Compound & Symmetry & Method & Formation energy [eV atom⁻¹] \\
\hline
CuPdF6 & C2 & DFT (r2SCAN) & -1.60 \\